Formula & Space group & Functional & Result \\
\hline
V$_{2}$Pd$_{4}$Pt$_{3}$ & C2/m & r²SCAN & N(E$_{F}$) 0.82 per eV per atom \\
LaAu12 & I4/mmm & r²SCAN & shortest Au–Au bond length 2.77 angstrom; nearest-neighbour bond length d(La–Au) 3.27 angstrom \\
BaAg2CrS4 & I222 & r²SCAN & magnetic Curie temperature 8.4 K; mean-field ordering temperature 11 K; Curie–Weiss θ 11 K; magnon bandwidth 5.0 meV; spin wave stiffness parameter D$_{sw}$ 16 meV Å²; exchange stiffness 0.07 pJ/m \\
Sr2Pt4Zn3Sb & P-4m2 & r²SCAN & 450 nm reflectance 52 %; 550 nm reflectance 60 %; 633 nm reflectance 61 %; 650 nm reflectance 62 % \\